r²SCAN+rVV10 predicts that SeS2 (C2) has a calculated least direct gap of 2.01 eV.